Task: estimate the rev-vdW-DF2 result for atomic H adsorbed on Al/Sc-terminated Al3Sc(111) precovered with 8.6 CH3 per nm² (1.16 nm² cell).
Answer: shortest adsorbate-to-substrate H–Al bond distance 1.72 Å and shortest adsorbate-to-substrate H–Sc bond distance 2.00 Å

Task: estimate the rev-vdW-DF2 result for atomic H adsorbed on Al-terminated γ-TiAl(110) precovered with 11.0 Cl per nm² (surface cell area 1.37 nm²) (remark: the surface itself rearranges; the layer rearranges into a lower form than its reference; the layer has a lower arrangement that the search missed; may include a further rebuilding of the surface; the layer is metastable).
Answer: shortest adsorbate-to-substrate H–Al bond distance 1.86 Å and shortest adsorbate-to-substrate H–Ti bond distance 1.87 Å